DFT results

When a C atom (in C4H11NSi; bonded to 3 H and C; one of 2 alike) of the adsorbed product of the step O-SiH2(NEt2)* + H → O-SiH(NEt2)* + H2 (earlier: SiH2(NEt2)2 binds at O-H and loses NEt2 as HNEt2) on hydroxylated α-cristobalite SiO2(101) (single silanols, 4.9 OH/nm²) (θ = 0.61 nm⁻²) is calculated with r2SCAN ΔSCF on r2SCAN+rVV10 geometries (remark: its lab check passed, but had no case like this; the product may have lower forms), the C 1s binding energy (referenced to the vacuum level of the adsorbate-free surface, calibrated to one measured line) is 290.33 eV.
We ran PBEsol ΔSCF on r2SCAN+rVV10 geometries on a C atom (in C6H18N3Sn; bonded to 3 H and N; one of 6 alike) of reacted Sn(NMe2)4 (split into C6H18N3Sn (on Ru) and C2H7N (with H from the slab, with no bond to the surface)) on H/Ru(0001) (1 ML, fcc hollow) (θ = 0.99 nm⁻²) (remark: its lab check passed, but had no case like this; other products may be lower; the hole is probably overscreened in this small cell; a charge-transfer final state, so the main line may lie higher) and found that its binding energy of the C 1s photoemission line (zero at the Fermi level, calibrated using one measured line) is 285.40 eV.